Calculations on Ca3Mg7In4 (P-1) with r2SCAN+D3(BJ) yield an electronic density of states near the Fermi level (within about 0.4 eV) of 0.429 states/eV per atom.